Simulation summary

Task: estimate the r²SCAN result for TiPdPtIn in F-43m.
Answer: color coordinate L* 73, redness (a*) 3, CIELAB b* 8 and chroma in the CIE L*a*b* colour space 8

Q: What does r²SCAN give for Ba2LaIn3 in Cmmm?
A: The hyperbolic window width is 0.00 eV and the average interband ε₂ between 800 and 2500 nm is 32.

Task: estimate the r²SCAN result for Al1 Ru2 Sn1 in No. 225.
Answer: volume 14.8 Å^3/atom

Q: What does r²SCAN+rVV10 give for C2H7ClN4S in No. 14?
A: The mean Bader effective charge QB of C is 1.30 e, the mean Bader effective charge QB of H is 0.49 e, the mean Bader effective charge QB of N is -1.31 e, the mean Bader effective charge QB of S is 0.01 e and the mean Bader effective charge QB of Cl is -0.77 e.